formula & case & functional & remark & angle between the chain axis and the surface normal [°] \\
\hline
bare AlN(10-10) & ordered monolayer of the amine C10H6F17N (R-NH2 → RNH2*, R = 1H,1H,2H,2H-perfluorodecyl), 2.16 molecules per nm², 1 per cell & rev-vdW-DF2 & this kind of calculation missed its lab check; such tilts were far too large; protons moved, so the layer isn't quite the equation's product & 58 \\